## lanthanum yttrium oxide in #31
MACE-MPA-0 (machine-learned potential) results
mixing enthalpy with respect to Pnma Y2O3 and Pnma La2O3: 30.18 meV/atom